Simulation summary

Calculations on Si incorporated on the As sublattice (Si_As) in realgar (tetraarsenic tetrasulfide) [P21/c, no. 14] with the study of a defect in DD-RSH-CAM (with r2SCAN+rVV10's lattice and size correction) yield a donor ionisation energy E_C − E_D calculated with DD-RSH-CAM of 1.60 eV, an E_A − E_VBM of the defect (DD-RSH-CAM) of 2.27 eV and a deepest defect level from the nearest band edge (DD-RSH-CAM) of 1.47 eV. With the study of a defect in DD-RSH-CAM (with r2SCAN+rVV10's lattice and size correction), we obtain for a Hg-on-Cd antisite (Hg_Cd) in Hg2CdS3 [Cc, no. 9] a donor ionisation energy E_C − E_D calculated with DD-RSH-CAM of 1.01 eV and a deepest defect level from the nearest band edge (DD-RSH-CAM) of 0.18 eV. With the study of a defect in DD-RSH-CAM (with r2SCAN's lattice and size correction), we obtain for a P interstitial defect (P_i) in ordered ZnSe0.75S0.25 [P-43m, no. 215] a donor ionisation energy E_C − E_D calculated with DD-RSH-CAM of 2.00 eV, an E_A − E_VBM of the defect (DD-RSH-CAM) of 2.18 eV and a deepest defect level from the nearest band edge (DD-RSH-CAM) of 1.21 eV. Calculations on an As self-interstitial (As_i) in monoclinic arsenic triselenide [P21/c, no. 14] with a hydrogen-like model (on r2SCAN+rVV10's band mass) (remark: a hydrogen-like estimate) yield a donor ionisation energy E_C − E_D calculated with DD-RSH-CAM of 0.08 eV. With the study of a defect in DD-RSH-CAM (with r2SCAN+rVV10's lattice and size correction), we obtain for an As self-interstitial (As_i) in ordered In0.875Al0.125As [F-43m, no. 216] a donor ionisation energy E_C − E_D calculated with DD-RSH-CAM of 0.37 eV and a deepest defect level from the nearest band edge (DD-RSH-CAM) of 0.37 eV. With the study of a defect in DD-RSH-CAM (with r2SCAN's lattice and size correction), we obtain for a Mg interstitial defect (Mg_i) in Ag2In2SiS6 [Cc, no. 9] a donor ionisation energy E_C − E_D calculated with DD-RSH-CAM of 0.64 eV and a deepest defect level from the nearest band edge (DD-RSH-CAM) of 0.64 eV. With the study of a defect in DD-RSH-CAM (with r2SCAN+rVV10's lattice and size correction), we obtain for interstitial Pd in β-GaS [P63/mmc] a donor ionisation energy E_C − E_D calculated with DD-RSH-CAM of 2.08 eV and a deepest defect level from the nearest band edge (DD-RSH-CAM) of 0.68 eV. Calculations on Bi on Hf's site in monoclinic HfO2 [P21/c] with the study of a defect in DD-RSH-CAM (with r2SCAN's lattice and size correction) yield a donor ionisation energy E_C − E_D calculated with DD-RSH-CAM of 4.41 eV, an E_A − E_VBM of the defect (DD-RSH-CAM) of 2.46 eV and a deepest defect level from the nearest band edge (DD-RSH-CAM) of 2.46 eV. With the study of a defect in DD-RSH-CAM (with r2SCAN's lattice and size correction), we obtain for Li on Zn's site in wurtzite ZnO [P63mc] a donor ionisation energy E_C − E_D calculated with DD-RSH-CAM of 3.25 eV, an E_A − E_VBM of the defect (DD-RSH-CAM) of 1.42 eV and a deepest defect level from the nearest band edge (DD-RSH-CAM) of 1.42 eV. With a hydrogen-like model (on r2SCAN+rVV10's band mass), we obtain for an Ag interstitial defect (Ag_i) in ordered Mg0.25Hg0.75S [P-43m, no. 215] (remark: a hydrogen-like estimate) a donor ionisation energy E_C − E_D calculated with DD-RSH-CAM of 0.01 eV and a deepest defect level from the nearest band edge (DD-RSH-CAM) of 0.01 eV. With the study of a defect in DD-RSH-CAM (with r2SCAN's lattice and size correction), we obtain for a Zr-on-Ba antisite (Zr_Ba) in Ruddlesden-Popper Ba2ZrO4 a donor ionisation energy E_C − E_D calculated with DD-RSH-CAM of 0.70 eV and a deepest defect level from the nearest band edge (DD-RSH-CAM) of 0.80 eV. With the study of a defect in DD-RSH-CAM (with r2SCAN's lattice and size correction), we obtain for Se vacancy in Zn3SeS2 [Cc] a donor ionisation energy E_C − E_D calculated with DD-RSH-CAM of 1.77 eV, an E_A − E_VBM of the defect (DD-RSH-CAM) of 3.26 eV and a deepest defect level from the nearest band edge (DD-RSH-CAM) of 1.77 eV. Calculations on a Zn-on-S antisite (Zn_S) in ZnAl4S7 [Pmn21, no. 31] with the study of a defect in DD-RSH-CAM (on r2SCAN+rVV10's structures) yield a donor ionisation energy E_C − E_D calculated with DD-RSH-CAM of 2.68 eV. Calculations on a vacant Mg site (Va_Mg) in MgAl2Se2S2 [R-3m, no. 166] with the study of a defect in DD-RSH-CAM (with r2SCAN+rVV10's lattice and size correction) yield a donor ionisation energy E_C − E_D calculated with DD-RSH-CAM of 2.85 eV, an E_A − E_VBM of the defect (DD-RSH-CAM) of 1.97 eV and a deepest defect level from the nearest band edge (DD-RSH-CAM) of 1.97 eV. Calculations on Ga incorporated on the Ge sublattice (Ga_Ge) in K2NiF4-type calcium orthogermanate [I4/mmm, no. 139] with the study of a defect in DD-RSH-CAM (with r2SCAN's lattice and size correction) yield a donor ionisation energy E_C − E_D calculated with DD-RSH-CAM of 5.01 eV, an E_A − E_VBM of the defect (DD-RSH-CAM) of 1.83 eV and a deepest defect level from the nearest band edge (DD-RSH-CAM) of 1.83 eV. With the study of a defect in DD-RSH-CAM (with r2SCAN+rVV10's lattice and size correction), we obtain for a Ga-on-Se antisite (Ga_Se) in AgGa2AsSe2 [I-4m2, no. 119] a donor ionisation energy E_C − E_D calculated with DD-RSH-CAM of 0.75 eV, an E_A − E_VBM of the defect (DD-RSH-CAM) of 0.74 eV and a deepest defect level from the nearest band edge (DD-RSH-CAM) of 0.41 eV.